Simulation summary

At the DFT (PBE) level, 15R-ZnS (space group R3m, no. 160) (started as R3m (form 2)) shows an E − E(R3m, form 1) of 0.20 meV atom⁻¹.
According to DFT (r2SCAN), zinc-blende CdS (space group F-43m) (remark: doubtful: it includes the strain energy of another functional's geometry) has an E − E(R3m, form 1) of 1.39 meV atom⁻¹.